First-principles data

tetragonal yttrium aluminum germanide YAlGe2 (space group I4/mmm)
functional: r2SCAN
real part of the relative permittivity at 633 nm: 14
imaginary dielectric function ε_2(633 nm): 23

triclinic C24H30Cl2N2O6 (space group P-1)
functional: r²SCAN+rVV10 shifted to the HSE06 gap
n(0): 1.70
electronic dielectric constant: 2.89
refractive index n (λ = 589 nm): 1.74
double refraction at long wavelengths: 0.308
double refraction for 589 nm light: 0.349
ν_d: 26

tetragonal ThNAt (space group P4/nmm)
functional: r²SCAN+rVV10
EFG tensor eigenvalue V_zz for Th: 35.8 ×10²¹ V/m²
EFG asymmetry (Th): 0.00
Th NQCC (absolute value): 2696 MHz
Th NQR frequency ν_NQR (highest line): 809 MHz
EFG tensor eigenvalue V_zz for N: 0.69 ×10²¹ V/m²
EFG asymmetry (N): 0.00

triclinic C14H13F2N3O2S (space group P-1)
functional: r²SCAN+rVV10 shifted to the HSE06 gap
n(0): 1.80
electronic dielectric constant: 3.24
refractive index n (λ = 589 nm): 1.89
double refraction at long wavelengths: 0.319
double refraction for 589 nm light: 0.454
ν_d: 7.6

monoclinic hafnium rhodium germanide Hf2RhGe2 (space group C2/m)
functional: r2SCAN
real part of the relative permittivity at 633 nm: 8.7
imaginary dielectric function ε_2(633 nm): 21

monoclinic silver vanadium bromide Ag2VBr6 (space group C2/c)
functional: r²SCAN+U+rVV10
net magnetic moment μ: 0.11 Bohr magnetons per atom

orthorhombic silver ruthenium oxide Ag2RuO4 (space group Pnma)
functional: r²SCAN shifted to the HSE06 gap
theoretical E_onset − E_g: 0.02 eV
absorption threshold for vertical transitions at α = 10 μm⁻¹: 1.96 eV
optical absorption coefficient for vertical transitions at a wavelength of 589 nm: 8.4 per μm
maximum theoretical PV efficiency for a 0.5-micrometer-thick absorber (direct absorption only): 27.1 %

rhombohedral Zr6CBi (space group R-3)
functional: r2SCAN
maximum ρλ over the transport axes: 35.9 ×10⁻¹⁶ Ω m²

monoclinic Hg3PaSe2F6 (space group C2/m)
functional: r²SCAN+rVV10
average Bader charge of Hg: 0.48 e
average Bader charge of Pa: 3.27 e
average Bader charge of Se: -0.22 e
average Bader charge of F: -0.71 e

monoclinic LaSiF7 (space group P2_1/m)
functional: r2SCAN
hull distance: 0.0 meV/atom
cohesive energy E_c: 5.54 eV atom⁻¹
mass per unit volume: 4.13 g/cm^3

LiClF (space group P-1)
functional: r²SCAN+rVV10
average Bader charge of Li: 0.91 e
average Bader charge of Cl: -0.03 e
average Bader charge of F: -0.88 e

hexagonal chromium sulfide Cr3S4 (space group P6_3/m)
functional: r2SCAN
largest sphere-integrated spin magnetisation: 2.80 μB
measured: Cr3S4 (monoclinic, C2/m): ordered moment = 2.3 μB (for Cr, neutron diffraction)

monoclinic Ca2GeSe4 (space group P2_1)
functional: r²SCAN+rVV10
hole effective mass along the b axis: 0.76 m_0
effective hole mass along a direction tilted 8° from the normal to the a–b plane: 1.9 m_0
m* of holes at 8° from the a-axis: 2.8 m_0

tetragonal LaYSb2O8 (space group I-4)
functional: r2SCAN
effective hole mass parallel to the ab plane: 5.5 m_0
hole effective mass along the c axis: 5.7 m_0

Pd6BiTe (space group P4/mmm)
functional: r2SCAN
V/N: 17.1 Å³ per atom

tetragonal yttrium rhodium indium boride Y2Rh5InB2 (space group P4/mbm)
functional: r2SCAN
ω_p: 2.99 eV
root-mean-square Fermi velocity: 4.03 ×10⁵ m/s
ρ_0λ product: 24.4 ×10⁻¹⁶ Ω m²
lowest free-carrier plasma energy: 2.49 eV
ħω_p (max): 3.80 eV
ρλ along the most favorable axis: 14.9 ×10⁻¹⁶ Ω m²

monoclinic CrSn(SO4)2 (space group C2/m)
functional: r²SCAN+U
hull distance: 171 meV/atom
mass per unit volume: 3.71 g/cm^3
formation energy with SOC: -1.588 eV atom⁻¹

tetragonal lanthanum nickel iridium arsenide La2Ni3IrAs4 (space group P-4m2)
functional: r2SCAN
average Bader volume of La: 20.2 Å3
average Bader volume of Ni: 13.1 Å3
average Bader volume of Ir: 20.8 Å3
average Bader volume of As: 18.6 Å3

orthorhombic intermetallic CaPtIn (space group Pnma)
functional: r2SCAN
total DOS at the Fermi energy calculated with SOC: 0.43 per eV per atom

orthorhombic intermetallic Ru3Ga2Al (space group Cmmm)
functional: r2SCAN
3p orbital population per Al atom (occupied states): 1.9
occupied Al 3p band center relative to the Fermi level: -3.89 eV

monoclinic sodium calcium lanthanum selenide NaCa2LaSe4 (space group P2/m)
functional: r²SCAN+rVV10
5d orbital population per La atom (occupied states): 1.8
4f orbital population per La atom (occupied states): 0.2
centroid of the occupied La 4f PDOS (E_VBM = 0): -1.11 eV
4p orbital population per Se atom (occupied states): 5.1
centroid of the occupied Se 4p PDOS (E_VBM = 0): -1.50 eV

TiSn(BO3)2 (space group R-3)
functional: r2SCAN
B_0: 121 GPa

tetragonal intermetallic CaSc4Ag5 (space group P4/mmm)
functional: r2SCAN
interband imaginary permittivity ε″ at 0.5 eV: 87
interband imaginary permittivity ε″ at 0.75 eV: 24
interband imaginary permittivity ε″ at 1 eV: 9.3
interband imaginary permittivity ε″ at 1.25 eV: 8.5
interband imaginary permittivity ε″ at 1.5 eV: 7.6
interband imaginary permittivity ε″ at 2 eV: 6.4

monoclinic C16H18O2 (space group C2/c)
functional: r²SCAN+rVV10
average Bader volume of C: 10.2 Å3
average Bader volume of H: 6.7 Å3
average Bader volume of O: 13.6 Å3